Simulation summary

| formula | case | method | remark | change in the ferromagnetic slab's spin moment on coating [μB per molecule] |
|---|---|---|---|---|
| clean Ni(111) single-crystal surface | ordered monolayer of the thiol C11H24OS (R-SH → RS* + ½ H2, R = 11-hydroxyundecyl), Γ = 5.5 molecules nm⁻², 2/cell | BEEF-vdW on rev-vdW-DF2 geometries | not checked against measurements; uncertain by about 0.2 μB | -0.2 |
| clean Co(0001) single-crystal surface | ordered monolayer of the phosphonic acid C12H11O3P (R-PO(OH)2 → RPO3H* + ½ H2, R = biphenyl-4-yl), Γ = 3.17 molecules nm⁻², 1/cell | BEEF-vdW on rev-vdW-DF2 geometries | not checked against measurements; uncertain by about 0.2 μB | 0.1 |